First-principles data

Calculations on the (11-20) surface of ZrWN2 in P-6m2, #187 (5.5 Å thin film) with r2SCAN+rVV10 (remark: doubtful: it includes the strain energy of another functional's geometry) yield a surface energy σ of 1.0 J m⁻². Calculations on BaSr2Ti3O9 in P-3m1, #164 with SevenNet-0 (machine-learned potential) (remark: doubtful: the cell and its end members may not have kept one structure) yield a ΔE_mix vs. Pm-3m BaTiO3 and Pm-3m SrTiO3 of 4.793 meV per atom.